Simulation summary

monoclinic Ac2MnN4 (space group P2_1/m, No. 11) was studied in r2SCAN, where its 3d orbital population per Mn atom (occupied states) equals 5.0, its occupied Mn 3d band center relative to the Fermi level equals -4.69 eV, its 6d orbital population per Ac atom (occupied states) equals 1.2, its occupied Ac 6d band center relative to the Fermi level equals -3.58 eV, its 5f orbital population per Ac atom (occupied states) equals 0.4 and its occupied Ac 5f band center relative to the Fermi level equals -3.06 eV.
Within r2SCAN, Hf3AuCN (space group P-3m1) is found to have a 2p orbital population per N atom (occupied states) of 4.1 and an occupied N 2p band center relative to the Fermi level of -5.83 eV.
Rb2Li2ThSe4 (space group C2/m) was studied in r2SCAN+rVV10, where its 4p orbital population per Rb atom (occupied states) equals 6.0, its band center ε_4p − E_VBM of occupied Rb states equals -10.25 eV, its 6d orbital population per Th atom (occupied states) equals 2.3, its 5f orbital population per Th atom (occupied states) equals 0.6, its band center ε_5f − E_VBM of occupied Th states equals -0.69 eV and its 4p orbital population per Se atom (occupied states) equals 5.0.
Within r2SCAN, orthorhombic Sc2TiNi4Ge4 (space group Immm, No. 71) is found to have a 3d orbital population per Sc atom (occupied states) of 1.9, an occupied Sc 3d band center relative to the Fermi level of -2.27 eV, a 3d orbital population per Ti atom (occupied states) of 2.9, an occupied Ti 3d band center relative to the Fermi level of -1.72 eV, a 3d orbital population per Ni atom (occupied states) of 8.9 and an occupied Ni 3d band center relative to the Fermi level of -2.12 eV.
Within r2SCAN+rVV10, triclinic CsHI6 (space group P-1, No. 2) is found to have a 5p orbital population per Cs atom (occupied states) of 6.0, a band center ε_5p − E_VBM of occupied Cs states of -7.60 eV, a 1s orbital population per H atom (occupied states) of 0.7, a band center ε_1s − E_VBM of occupied H states of -4.95 eV, a 5p orbital population per I atom (occupied states) of 5.1 and a band center ε_5p − E_VBM of occupied I states of -1.69 eV.
Within r2SCAN, tetragonal HfCoAs2 (space group P4/nmm, No. 129) is found to have a 5d orbital population per Hf atom (occupied states) of 3.1, an occupied Hf 5d band center relative to the Fermi level of -3.54 eV, a 3d orbital population per Co atom (occupied states) of 7.9, an occupied Co 3d band center relative to the Fermi level of -2.08 eV, a 4s orbital population per As atom (occupied states) of 1.6 and an occupied As 4s band center relative to the Fermi level of -12.02 eV.
Within r2SCAN, orthorhombic Sr3In4Pb (space group Cmcm, No. 63) is found to have a 6p orbital population per Pb atom (occupied states) of 3.6 and an occupied Pb 6p band center relative to the Fermi level of -1.96 eV.
CaMg2Al (space group Cmcm) was studied in r2SCAN, where its 3p orbital population per Al atom (occupied states) equals 3.8 and its occupied Al 3p band center relative to the Fermi level equals -1.72 eV.
Within r2SCAN, orthorhombic KCuNpS3 (space group Cmcm, No. 63) is found to have a 3p orbital population per K atom (occupied states) of 6.0, a band center ε_3p − E_VBM of occupied K states of -13.61 eV, a 3d orbital population per Cu atom (occupied states) of 9.7, a band center ε_3d − E_VBM of occupied Cu states of -1.97 eV, a 6d orbital population per Np atom (occupied states) of 2.4 and a 5f orbital population per Np atom (occupied states) of 4.0.
Within r2SCAN+rVV10, AgPbInCl6 (space group P-31c) is found to have a 4d orbital population per Ag atom (occupied states) of 9.9, a band center ε_4d − E_VBM of occupied Ag states of -1.57 eV, a 6s orbital population per Pb atom (occupied states) of 2.0, a band center ε_6s − E_VBM of occupied Pb states of -6.74 eV, a 6p orbital population per Pb atom (occupied states) of 1.2 and a 5s orbital population per In atom (occupied states) of 0.8.
LaPd2Ge2 (space group P4/nmm) was studied in r2SCAN, where its 5d orbital population per La atom (occupied states) equals 2.1, its occupied La 5d band center relative to the Fermi level equals -2.50 eV, its 4f orbital population per La atom (occupied states) equals 0.2, its occupied La 4f band center relative to the Fermi level equals -1.97 eV, its 4d orbital population per Pd atom (occupied states) equals 9.2 and its occupied Pd 4d band center relative to the Fermi level equals -3.61 eV.
orthorhombic Ba2PdSn3 (space group Fmmm, No. 69) was studied in r2SCAN, where its 5p orbital population per Ba atom (occupied states) equals 6.0, its occupied Ba 5p band center relative to the Fermi level equals -13.73 eV, its 4d orbital population per Pd atom (occupied states) equals 9.5, its occupied Pd 4d band center relative to the Fermi level equals -2.57 eV, its 5s orbital population per Sn atom (occupied states) equals 1.5 and its occupied Sn 5s band center relative to the Fermi level equals -7.18 eV.
tetragonal Pt12Cu3Ga (space group P4/mmm, No. 123) was studied in r2SCAN, where its 4p orbital population per Ga atom (occupied states) equals 2.2 and its occupied Ga 4p band center relative to the Fermi level equals -5.10 eV.
monoclinic Pd8AlGe2 (space group C2/m, No. 12) was studied in r2SCAN, where its 4d orbital population per Pd atom (occupied states) equals 9.3, its occupied Pd 4d band center relative to the Fermi level equals -2.97 eV, its 3p orbital population per Al atom (occupied states) equals 2.0, its occupied Al 3p band center relative to the Fermi level equals -3.52 eV, its 4s orbital population per Ge atom (occupied states) equals 1.4 and its occupied Ge 4s band center relative to the Fermi level equals -9.40 eV.
tetragonal AgIr2F11 (space group I4/mcm, No. 140) was studied in r2SCAN, where its 4d orbital population per Ag atom (occupied states) equals 9.9, its band center ε_4d − E_VBM of occupied Ag states equals -0.88 eV, its 5d orbital population per Ir atom (occupied states) equals 6.1, its band center ε_5d − E_VBM of occupied Ir states equals -4.64 eV, its 2p orbital population per F atom (occupied states) equals 5.5 and its band center ε_2p − E_VBM of occupied F states equals -4.39 eV.
Within r2SCAN, tetragonal Hf2CoAl8 (space group P4/mmm, No. 123) is found to have a 5d orbital population per Hf atom (occupied states) of 3.5, an occupied Hf 5d band center relative to the Fermi level of -2.92 eV, a 3d orbital population per Co atom (occupied states) of 8.2, an occupied Co 3d band center relative to the Fermi level of -2.14 eV, a 3p orbital population per Al atom (occupied states) of 2.1 and an occupied Al 3p band center relative to the Fermi level of -4.08 eV.